Computed values

Q: What does r2SCAN give for VFeCoRh intermetallic (Pmmm) (remark: doubtful; without LO-TO splitting)?
A: The highest Γ-point phonon frequency is 273 cm^-1.

Q: What does PET-OMat-S (machine-learned potential) give for Y5CoLi4 (P4/mmm) (remark: without LO-TO splitting)?
A: The highest Γ-point phonon frequency is 334 cm^-1.

Q: What does SevenNet-l3i5+D3(BJ) (machine-learned potential) give for MnPtO₄ (manganese platinum oxide) (C2/m) (remark: without LO-TO splitting)?
A: The highest Γ-point phonon frequency is 550 cm^-1.

Task: estimate the PET-OMAD-S+D3(BJ) (machine-learned potential) result for CuAu-ordered Ga₂PAs (P4̄m2) (remark: without LO-TO splitting).
Answer: highest Γ-point phonon frequency 352 cm^-1

Q: What does PET-OMat-S (machine-learned potential) give for RuW₃C₂N₂ (P3m1) (remark: without LO-TO splitting)?
A: The highest Γ-point phonon frequency is 666 cm^-1.

Task: estimate the PET-MAD-S 1.6 (machine-learned potential) result for Mg₃Au₄Al intermetallic (I4/mmm) (remark: without LO-TO splitting).
Answer: highest Γ-point phonon frequency 288 cm^-1

Task: estimate the EAM (force field) result for Ni₆Cu₅Al intermetallic (Immm) (remark: without LO-TO splitting).
Answer: highest Γ-point phonon frequency 324 cm^-1

Q: What does PBEsol give for TaCoSi (tantalum cobalt silicide) (Cmcm) (remark: without LO-TO splitting)?
A: The highest Γ-point phonon frequency is 488 cm^-1.

Q: What does r2SCAN give for CaAuHg₃ intermetallic (I4mm) (remark: without LO-TO splitting)?
A: The highest Γ-point phonon frequency is 136 cm^-1.

Task: estimate the PET-OMat-S (machine-learned potential) result for K₂SnI₆ (potassium tin iodide) (P2₁/c) (remark: without LO-TO splitting).
Answer: highest Γ-point phonon frequency 153 cm^-1

Task: estimate the r2SCAN result for AgZnInSe3 (Cm) (remark: without LO-TO splitting).
Answer: highest Γ-point phonon frequency 231 cm^-1

Q: What does CHGNet 0.3.0 (machine-learned potential) give for AlB2-type hafnium diboride (+3% [0001] uniaxial strain) (remark: without LO-TO splitting)?
A: The highest Γ-point phonon frequency is 647 cm^-1.